DFT results

LDA run on Al4BP5 (R3m) finished: electron effective mass = 0.35 electron masses
r²SCAN+rVV10 run on carbon diselenide (Pbcn), P = 4 GPa finished: enthalpy relative to the P42/mnm structure = -22.02 meV/atom
GW (G0W0 from PBE) run on L10 RhTi finished: density of states within about 0.2 eV of the Fermi level = 1.059 states/eV per atom, mean Fermi velocity = 3.740 10⁵ m/s
SevenNet-l3i5 (machine-learned potential) run on Pt3PdGe8 (Pm-3m) finished: bulk modulus = 94 GPa
PBEsol run on Al2Rh3Ir3 (Pmmm) finished: formation energy = -0.39 eV per atom
HSE12s run on Mg4BC (P-3m1), P-3m1 order with 0% unlike pairs finished: density of states within about 0.4 eV of the Fermi level = 0.223 states/eV per atom
LDA run on Au2CdGeTe4 (Amm2) (remark: doubtful: it includes the strain energy of another functional's geometry) finished: energy relative to the I-42m order = 31.27 meV/atom
PET-OMat-S (machine-learned potential) run on CuPdPtSc (Pmmm) finished: formation energy = -0.80 eV per atom
MACE-MPA-0 (machine-learned potential) run on LiAgCrO4 (I-4), on the lattice of LiAgMoO4 finished: elastic constant C44 = 15.94 GPa, Poisson's ratio (Hill average) = 0.277, longitudinal speed of sound in a polycrystal = 3.377 km/s, transverse speed of sound in a polycrystal = 1.874 km/s, elastic Debye temperature = 242.1 K
MACE-MPA-0 (machine-learned potential) run on NiZr3O (Cmcm) finished: volume = 16.5 Å³ per atom
MS-B86bl run on Nb7Co6 (R-3m) finished: density of states within about 0.4 eV of the Fermi level = 1.004 states/eV per atom
LDA run on Pd7Sb (Fm-3m) finished: density of states within about 0.2 eV of the Fermi level = 1.228 states/eV per atom
PET-OMat-S (machine-learned potential) run on NiPtSr2O6 (R-3) finished: lowest optical phonon at the zone centre (negative if imaginary) = 71.10 cm⁻¹
PET-MAD-S 1.6 (machine-learned potential) run on PbGa4Zn3Sr2 (P-4m2), -0.8% [110] uniaxial strain finished: energy relative to the unstrained cell = 0.312 meV/atom, uniaxial stress, positive in tension = -0.562 GPa
r²SCAN+rVV10 run on ζ-Zn13Fe, +2.4% biaxial strain parallel to (001), zero out-of-plane strain finished: density of states within about 0.4 eV of the Fermi level = 0.279 states/eV per atom
PBEsol run on CuAg2NiO4 (P2/m), +0.5% equibiaxial strain in (001) finished: calculated band gap = 0.00 eV
HSE06 run on NiSeTe (P2_13), P = 5 GPa finished: calculated band gap = 0.00 eV
PET-OMat-S (machine-learned potential) run on Ir3Se2Te4 (C2/m), +1.5% uniaxial deformation along [100], cell otherwise fixed finished: energy relative to the unstrained cell = 2.865 meV/atom, uniaxial stress, positive in tension = 2.596 GPa
HSE06 run on NbCoBa2O6 (Fm-3m) finished: density = 6.985 g/cm³, mean distance to the nearest neighbour = 2.138 Å, lattice constant a = 7.920 Å, mean distance from the Ba site to its 12 nearest neighbours = 2.800 Å
AM05 run on Ba2CdPBi (Cmc21) finished: hole mass (harmonic mean over directions) = 0.138 m_e
HSE06 run on BiSc2Sb (P3m1), 25% unlike-species pairs, P3m1 ordering finished: calculated band gap = 0.00 eV
r2SCAN run on Tl3Ti2 (Fdd2), +3.6% shear deformation between [001] and [010] finished: mean distance to the nearest neighbour = 2.911 Å, shortest distance from Tl to its first shell of neighbours = 2.893 Å
PET-OMAD-S+D3(BJ) (machine-learned potential) run on Bi4Sr4K2RbCs (I4mm), +0.8% equibiaxial strain in (001) finished: volume = 43.2 Å³ per atom
HSEsol run on AlNb4C2 (R-3m) finished: volume = 14.1 Å³ per atom
PBEsol run on Al2TeO6 (P-31m) finished: bulk modulus = 235 GPa
rev-vdW-DF2 run on MgCN2 (R-3m), -3% uniaxial strain along [0001] finished: electron effective mass = 0.97 electron masses
MACE-MPA-0 (machine-learned potential) run on RuNb11 (Immm), -1.5% [010] uniaxial strain finished: energy relative to the unstrained cell = 2.977 meV/atom, uniaxial stress, positive in tension = -3.551 GPa
PBEsol run on Bi2Cd2RbCs (P4mm) finished: elastic constant C33 = 23.51 GPa, elastic constant C44 = 6.04 GPa, Poisson's ratio (Hill average) = 0.280, longitudinal speed of sound in a polycrystal = 2.172 km/s, transverse speed of sound in a polycrystal = 1.201 km/s, elastic Debye temperature = 120.1 K
HSE06+BSE run on C14H14N4O6 (P-1) finished: binding energy of the lowest direct exciton = 1.643 eV
r2SCAN run on LaFI2 (R3m) finished: electron effective mass = 1.27 electron masses
SCAN+rVV10 run on Al5Cu4Co (C2/m) finished: density of states within about 0.2 eV of the Fermi level = 0.316 states/eV per atom
r2SCAN run on Co2LiSbSe4 (I-42m), -1.5% biaxial strain parallel to (001), zero out-of-plane strain finished: density of states within about 0.2 eV of the Fermi level = 0.783 states/eV per atom, energy relative to the unstrained cell = 3.551 meV/atom, mean in-plane stress, positive in tension = -1.744 GPa